Simulation summary

hexagonal ZrO [No. 189] (under 10 GPa pressure) was studied in PBEsol, where its electronic density of states near the Fermi level (within about 0.2 eV) equals 0.044 states/eV per atom.